Calculated properties

With GGA-PBE, we obtain for TlAlSSe (space group #123) a formation enthalpy of -0.24 eV per atom.
Calculations on CaInGe (space group P-62m) with GGA-PBEsol yield a formation enthalpy of -0.48 eV per atom.
With SevenNet-0 (machine-learned potential), we obtain for CuSe (space group #131) a formation enthalpy of -0.05 eV per atom. When CuSe (P63/mmc) is measured, the formation enthalpy is -39.5 kJ/mol (298 K).
With rSCAN, we obtain for SrCaTi₂O₆ (space group #107) (remark: doubtful: it includes the strain energy of another functional's geometry) a formation enthalpy of -3.45 eV per atom.
Calculations on In₈P₅As₂Sb (space group #160) with GGA-PBEsol yield a formation enthalpy of -0.16 eV per atom.
With r²SCAN, we obtain for NbP (space group #62) (remark: doubtful: it includes the strain energy of another functional's geometry) a formation enthalpy of -0.95 eV per atom.
Calculations on Zr₂CN (space group #15) with SCAN (remark: doubtful: it includes the strain energy of another functional's geometry) yield a formation enthalpy of -1.58 eV per atom.
Calculations on NiAs-type CrTe (space group #194) (FM) with r²SCAN yield a formation enthalpy of -0.39 eV per atom.
Calculations on tetragonal SrC2 (space group I4/mmm) with MACE-MPA-0 (machine-learned potential) yield a formation enthalpy of -0.07 eV per atom. As measured, SrC2 (I4/mmm) has a formation enthalpy of -18 kcal/mol (298 K).
With LDA, we obtain for Al₄N₃P (space group #6) (remark: doubtful: it includes the strain energy of another functional's geometry) a formation enthalpy of -1.18 eV per atom.
With LDA, we obtain for a sheet of MoTeSe (remark: doubtful: it includes the strain energy of another functional's geometry) a formation enthalpy of -0.44 eV per atom.
Calculations on ZrTiO₄ (space group #115) with GGA-PBE (remark: doubtful: it includes the strain energy of another functional's geometry) yield a formation enthalpy of -3.09 eV per atom. Experiment gives ZrTiO4 (Pbcn) a formation enthalpy of -2024.1 kJ/mol, or -3.4964 eV/atom (298 K).
Calculations on Na₄AuCuP₂ (space group #12) with SevenNet-0 (machine-learned potential) yield a formation enthalpy of -0.46 eV per atom.
Calculations on Zn2CdPbO4 (space group P4mm) with r2SCAN+rVV10 (remark: doubtful: it includes the strain energy of another functional's geometry) yield a formation enthalpy of -1.13 eV per atom.
With RPBE, we obtain for BiIn3O6 (space group R3) (remark: doubtful: it includes the strain energy of another functional's geometry) a formation enthalpy of -1.34 eV per atom.
With SCAN, we obtain for Sn2GeSiO8 (space group Cmm2) (remark: doubtful: it includes the strain energy of another functional's geometry) a formation enthalpy of -2.07 eV per atom.